PBEsol run on β-Si3N4(0001) with surface densities of 6.0 nm⁻² for NH2 and 6.0 nm⁻² for NH, band of the wag of NH2 bonded to N (one mode per cell) at the reacting site after the step N-MoF5* + N2H4 → N-MoF4(NHNH2)* + HF (earlier: MoF6 binds at N-H and loses F as HF; one surface proton had also moved), 1.5 nm² surface cell (remark: not checked against measurements; the product may have lower forms; rough, from few k-points) finished: in-plane IR intensity per cell (x + y) = 47 km/mol
PBEsol run on Cu [Fm-3m], cobalt as a solute on the (111) face, non-reconstructed (557) slab, (100)-type close-packed steps, terraces 12.4 Å across, Co_ad in a terrace fcc site, line density 1/(7.6 Å) parallel to the step finished: atomic magnetic moment of cobalt = 1.9 μ_B
r²SCAN with semicore states run on amorphous In-Zn oxide (In:Zn = 1:2), In atom (bonded to 5 O at 2.07 to 2.35 Å), defect-free, quenched sample 4 (remark: such values missed their lab check, which had only other elements; a learned potential made the glass) finished: ¹¹⁵In C_Q = 243 MHz
r²SCAN run on (Mg, W)-codoped w-GaN with Mg on 12.5% and W on 4.17% of cation sites, zero external stress, single Ga40Mg6W2N48 SQS cell, concerted ferroelectric switching via layered hexagonal geometry (remark: not checked against measurements) finished: ferroelectric switching barrier = 342.2 meV per formula unit, reaction energy of polarization switching, E_final − E_initial, without dopant rearrangement = 5.6 meV per formula unit, spontaneous polarization Ps (half the switched charge along c) = 129.2 μC/cm²
r²SCAN run on In-Zn-O in the amorphous phase (In:Zn at. ratio 2:1), O atom (bonded to 4 In; 3.11 Å from the defect) at an O vacancy (charge +2; the missing O was bonded to 3 In; nearest metals In at 2.3 Å, In at 2.7 Å, In at 2.8 Å, Zn at 2.9 Å and Zn at 3.0 Å) (remark: such values missed their lab check; a learned potential made the glass; includes a lasting rearrangement of the glass) finished: ¹⁷O quadrupolar coupling constant C_Q = -2.68 MHz, EFG tensor asymmetry = 0.53
PBEsol run on diffusion of the substitutional S–V_Al complex along the [1-10]-axis Σ3 (112) symmetric tilt grain boundary of RhAl (CsCl type) (remark: not checked against measurements) finished: defect segregation energy with respect to bulk RhAl (negative = bound) = -0.99 eV
HSE06 on r²SCAN geometries run on amorphous phase of In-Ga-Zn-O with 1:4:1 cation stoichiometry, O atom (neighbours Ga at 1.86 Å (which has 4 O), Ga at 1.89 Å (5 O), In at 2.08 Å (4 O); 3.21 Å from the defect) at an O vacancy holding one H (charge 0; as H on metal; the missing O was bonded to 1 In and 2 Ga; nearest metals Ga at 1.7 Å, Ga at 2.1 Å, In at 3.0 Å, Ga at 3.2 Å and Ga at 3.3 Å) (remark: not checked against measurements; a learned potential made the glass; it may ionize in a larger cell; this form is never the stable one in HSE06) finished: Fermi contact coupling A_iso of ¹⁷O = -55.3 MHz, ¹⁷O hyperfine tensor eigenvalue closest to zero = -45.3 MHz, principal ¹⁷O hyperfine coupling constant of intermediate magnitude = -45.6 MHz, ¹⁷O hyperfine coupling Azz (largest-magnitude principal value) = -75.0 MHz
r²SCAN on r²SCAN+rVV10 geometries run on TiO2(001) (anatase, hydroxylated, terminal OH at 4.7 nm⁻²), surface Ti atom (bonded to 5 O, and to N of the adsorbate; 1.6 Å below the adsorbate-free surface's top heavy atom) beside intact adsorbed aniline, areal coverage of 0.78 per square nanometer (remark: the real surface's full reconstruction is left out; less sure, as electrons probably drifted into a level that the hole pulls down) finished: Bader charge of Ti with the core hole (hole charge included) = 2.08 e
LAK ΔSCF on r²SCAN geometries run on amorphous-phase In2O3, In atom (neighbours O at 2.13, 2.16, 2.16, 2.21 and 2.22 Å; H at 1.89 Å; nearest metal In at 3.01 Å; 1.89 Å from the defect) at two interstitial H from a split H2 (charge 0; as one H on metal and a hydroxyl; the metals nearest to either H are In at 1.9 Å, In at 2.1 Å, In at 2.6 Å, In at 2.6 Å and In at 3.1 Å) (remark: not checked against measurements; a learned potential made the glass; includes a lasting rearrangement of the glass) finished: In 3d chemical shift in binding energy, referenced to the average of all In sites in the defect-free film = -0.30 eV
binary-encounter-Bethe (BEB) theory on G0W0 levels//ωB97X-D3(BJ) run on gaseous AlMe2(NC4H8), name: dimethyl(pyrrolidino)aluminium (remark: not checked against measurements) finished: total electron impact ionisation cross-section at 10 eV = 0.290 Å², total electron impact ionisation cross-section at 12 eV = 1.05 Å², total electron impact ionisation cross-section at 15 eV = 3.68 Å², total electron impact ionisation cross-section at 20 eV = 9.07 Å², total electron impact ionisation cross-section at 30 eV = 16.7 Å², total electron impact ionisation cross-section at 50 eV = 22.5 Å²
r²SCAN+rVV10//rev-vdW-DF2 run on H2O adsorbed on Mo(110) precovered with 1.1 PhMe per nm², supercell area of 1.75 nm² (remark: the same calculation in rev-vdW-DF2 missed its lab check on clean surfaces) finished: adsorption energy E_ads (negative = bound) = -0.73 eV
rev-vdW-DF2//r²SCAN+rVV10 run on ZnF2 (110), reaction Zn* + CH3CN(g) → Zn(CH3CN)* at a top Zn atom (originally bonded to 5 F), 1.65 nm² supercell (remark: not checked against measurements) finished: ΔE_uptake of the ligand = -1.15 eV
r²SCAN+rVV10 on r²SCAN geometries run on hydrogen-terminated germanium (111) surface with one H on each topmost atom, recoil ejection of H from the surface, outermost H atom with 1 H-Ge bond to the surface, recoil along the outward surface normal, 1.25 nm² cell, 0 K (remark: the same calculation in r2SCAN missed its lab check on differences between elements' cohesive energies) finished: rigid dissociation energy for loss of neutral H (no atoms relaxed) = 3.17 eV
optB86b-vdW on r²SCAN geometries run on Ta2AlC [P63/mmc], Y on Ta's site (remark: not checked against measurements) finished: Y impurity formation energy, referenced to bulk Y and bulk Ta = 0.68 eV
r²SCAN on HSE06 geometries run on baddeleyite (ZrO2), complex formed by Ge at the Zr position and interstitial F, charge 0, spin 1/2, about C1 symmetry, nucleus: O with 3 Zr at 2.04 to 2.11 Å, 4.58 Å from the atom with the most spin (remark: a lower, rearranged state exists; in a test radical the isotropic part was over 25% off the all-electron value) finished: ¹⁷O Fermi contact term = -6.32 MHz, electron–nuclear dipolar coupling constant T for ¹⁷O (A∥ = A_iso + 2T) = -3.98 MHz
harmonic transition-state theory on rev-vdW-DF2 run on the reaction HI* → H* + I* on Ru(0001) precovered with 9.8 CO per nm², 1.02 nm² cell (remark: this method missed its lab check on clean surfaces' barriers; the saddle is mainly another motion than the bond's breaking) finished: base-10 logarithm of the forward reaction rate constant in s⁻¹ at 200 °C = 12.7, base-10 logarithm of the forward reaction rate constant in s⁻¹ at 300 °C = 12.7, base-10 logarithm of the forward reaction rate constant in s⁻¹ at 400 °C = 12.8, base-10 logarithm of the per-site reverse rate constant in s⁻¹ at 300 °C and unit coverages = -1.3
r²SCAN run on CoAl [Pm-3m], stretched along [221], otherwise unconstrained (remark: run without spin, though a magnetic state lies lower at the highest stress; past the first instability in r2SCAN) finished: strain perpendicular to both the pulling direction and [1-10] at 17.5% axial extension = -3.8 %, strain perpendicular to both the pulling direction and [1-10] at 20% axial extension = -4.4 %, strain perpendicular to both the pulling direction and [1-10] at 22.5% axial extension = -4.9 %, strain perpendicular to both the pulling direction and [1-10] at 25% axial extension = -5.5 %, strain perpendicular to both the pulling direction and [1-10] at 27.5% axial extension = -6.2 %, strain perpendicular to both the pulling direction and [1-10] at 30% axial extension = -6.9 %
ωB97M-V/SMD//B3LYP-D4 run on the aqueous cleavage of the Ge-Ge bond of Ge(OGeH3)(GeH3)2-GeH3 (a cluster model of germanium under its native oxide) by water, 3 further explicit waters, in pure water, associative path (remark: this method missed its lab check; ωB97M-V's barriers for Ge and SiGe are far above those from measured etch rates) finished: gas-phase electronic contribution to ΔG‡ at 25 °C = 114.3 kJ mol⁻¹, continuum solvation term of the activation Gibbs energy ΔG‡ at 25 °C = -24.1 kJ mol⁻¹, zero-point component ΔE_ZPE of the Gibbs activation energy at 25 °C = 1.6 kJ mol⁻¹, thermal enthalpy term ΔH‡_therm of the Gibbs energy of activation at 25 °C = -3.1 kJ mol⁻¹, −TΔ‡S (25 °C) = 53.7 kJ mol⁻¹
binary-encounter-Bethe (BEB) theory on G0W0 levels//ωB97X-D3(BJ) run on gaseous POCl2, name: dichlorooxophosphorus (remark: not checked against measurements) finished: total electron impact ionisation cross-section at 12 eV = 0.0994 Å², total electron impact ionisation cross-section at 15 eV = 1.02 Å², total electron impact ionisation cross-section at 20 eV = 3.47 Å², total electron impact ionisation cross-section at 30 eV = 7.02 Å², total electron impact ionisation cross-section at 50 eV = 10.1 Å², total electron impact ionisation cross-section at 70 eV = 10.8 Å²
HSE06 (relaxed in HSE06) run on Cl at an interstitial site in amorphous Ga-Zn oxide (Ga:Zn = 1:2 at. ratio), mean over sites, EF = E_CBM, vs. ½Cl2 (remark: a learned potential made the glass; not checked against measurements) finished: formation energy in charge state -1 = -1.62 eV
ωB97M-V//ωB97X-D3(BJ) run on gas-phase insertion reaction of SiHCl with HfF4 giving Hf(SiHClF)F3 (remark: this method missed its lab check on activation energies) finished: 298 K enthalpy of the transition structure for elementary step 2 of 2 on the singlet PES relative to infinitely separated reactants = -73.3 kJ mol⁻¹
PBEsol on rescaled r²SCAN geometries run on Ni3Al [Pm-3m], Br trapped at a vacancy of Ni, Br next to 8 Ni and 4 Al, including the vacancy's formation, Br taken from Br2 gas, removed Ni referred to the pure element (remark: not checked against measurements; run without spin, though r2SCAN would give the crystal moments) finished: solution energy E_sol excluding zero-point energy = 2.28 eV, impurity solution energy after r2SCAN zero-point correction = 2.29 eV
HSE06 run on ordered Hf0.5Zr0.5O2 [Pc], complex formed by C at the O position and Ga at the Hf position, polar orthorhombic phase, Hf and Zr in alternate (001) planes, charge 0, spin 1/2, on the O site with 2 Hf and 1 Zr at a mean 2.11 Å, about C1 symmetry, nucleus: O with 2 Zr at 2.03 to 2.16 Å and 1 Hf at 2.07 Å, 2.7 Å from the atom with the most spin (remark: this charge is never the stable one) finished: p contribution to the site's PAW-sphere spin magnetisation = 0.022 electrons
HSE06 run on zinc-blende GaAs [F-43m], complex formed by N at the As position and Se at the As position, charge 0, spin 1/2, about Cs symmetry, nucleus: As with 4 Ga at 2.44 to 2.50 Å, 2.5 Å from the atom with the most spin, mean of 2 alike (remark: this charge is never the stable one; the cell is far too small for this state; rough, as it's sensitive to the k-mesh; the isotropic part lacks core polarization; in a test radical the isotropic part was over 25% off the all-electron value) finished: Fermi contact hyperfine constant of ⁷⁵As = 176 MHz, ⁷⁵As anisotropic hyperfine constant b (A∥ = a + 2b) = 7.08 MHz
r²SCAN run on P-4m2 Si3Ge with 3.8×10²⁰ Te atoms/cm³ occupying 1.04% of the Si positions, ordered-alloy crystal, periodically repeated neutral dopant, C2v site next to 2 Si and 2 Ge, fixed undoped r2SCAN cell (remark: the same calculation in HSE06 missed its lab check; another form is close in energy, and other methods may prefer it) finished: relative change in optical effective mass due to spin-orbit coupling for the undoped host with rigid bands at the same electron density = 0.0 %
HSE06 run on wurtzite AlN [P63mc], complex formed by Zr at the Al position and a missing Al atom, charge 0, spin 1, about Cs symmetry, nucleus: N with 4 Al at 1.89 to 1.90 Å, 2.89 Å from the atom with the most spin, mean of 2 alike finished: isotropic hyperfine parameter A_iso of ¹⁴N = 2.08 MHz, nitrogen-14 anisotropic hyperfine parameter (A∥ − a)/2 = 1.11 MHz, CQ(¹⁴N) = -0.03 MHz, N↑ − N↓ in the atom's Voronoi cell = 0.037 electrons, l = 0 projected spin population in the atom's PAW sphere = 0.002 electrons, p contribution to the site's PAW-sphere spin magnetisation = 0.028 electrons
transition-state theory on r²SCAN+rVV10 run on hydrogenated amorphous silicon carbonitride (SiCN:H) with 21% H (modelled as Si46N32C26H28), reaction Si-H + HCl → Si-Cl + H2 of one molecule with one Si-H bond, at one 1.49 Å bond picked for a low transition state, with the attacked Si bonded to 1 H and 3 C, and the leaving H to 1 Si (remark: not checked against measurements; the glass is a bond-switching model; this glass's gap and easiest reactions may be those of defects; no tunnelling or back reaction) finished: log10 rate coefficient (s⁻¹, molecule already at the bond, 400 °C) = 5.5, decadic logarithm of the rate in s⁻¹, normalised per bond, with the dissolved molecules in equilibrium with 1 bar of gas at 400 °C = 0.1, log10 rate coefficient (s⁻¹, molecule already at the bond, 900 °C) = 8.6, decadic logarithm of the rate in s⁻¹, normalised per bond, with the dissolved molecules in equilibrium with 1 bar of gas at 900 °C = 2.8
ωB97M-V/SMD//B3LYP-D4 with no outer waters run on [As(C2H3O2)2(OH)]⁰(aq), trigonal pyramidal, singlet, ligand bound by 2 carboxyl O; ligand, in any protonation state: acetate finished: E(HOMO) = -10.248 eV, LUMO energy (may be a diffuse state) = 0.968 eV, ΔG_solv (implicit solvent) = -71.0 kJ mol⁻¹, total dipole μ_tot = 2.17 D
optB88-vdW//rev-vdW-DF2 run on dissociation of adsorbed CH3CH2I into adsorbed CH2CH2I and H on CO-precovered Rh(111) (9.9 CO per nm²), supercell area of 1.01 nm² (remark: the same calculation in rev-vdW-DF2 missed its lab check on clean surfaces' barriers) finished: energy barrier for the surface reaction from the adsorbed initial state = 1.46 eV, activation energy of the reverse reaction from the separately adsorbed products = 0.51 eV, ETS relative to the gas-phase reactant = 0.53 eV, difference in gas-referenced transition-state energy between the covered and clean surfaces (covered − clean) = 1.65 eV
r²SCAN ΔSCF run on zinc-blende ZnSe, complex formed by Al at the Zn position and In at the Zn position, charge 0, atom: Se with 2 Zn at 2.42 Å, 1 Al at 2.45 Å and 1 In at 2.83 Å, 2.4 Å from the defect (remark: such values missed their lab check, which had only other elements) finished: ΔBE(Se 3d) vs. defect-free bulk = -0.52 eV, initial-state contribution to the Se 3d core-level shift relative to the perfect crystal = -0.39 eV, final-state relaxation contribution to the Se 3d BE shift from the perfect-lattice value = -0.13 eV
HSE06-D3(BJ)//r²SCAN+rVV10 with a ωB97M-V cluster correction run on OH-terminated α-cristobalite SiO2(101) with 4.9 OH nm⁻² as single silanols, reaction Ga-O-H* + Zr(NMe2)4 → Ga-O-Zr(NMe2)3* + HNMe2 (next cycle's ligand exchange; following O-H* + GaMe3 → O-GaMe2* + CH4 and then O-GaMe2* + H2O → O-GaMe(OH)* + CH4 and then O-GaMe(OH)* + H2O → O-Ga(OH)2* + CH4; the grafted Ga is bonded to one O and one OH of the surface), cell area 1.63 nm² (remark: not checked against measurements; includes a rearrangement of the surface; the starting surface has a lower form) finished: reactant adsorption energy (negative if bound) = -2.56 eV
PBEsol run on a single Mn adatom on Al(110) (remark: the same calculation in r2SCAN+rVV10 missed its lab check on metal adatoms; the adatom is metastable, as it's lower once it enters or rearranges the surface) finished: Ead, free-atom reference (negative for exothermic adsorption) = -3.688 eV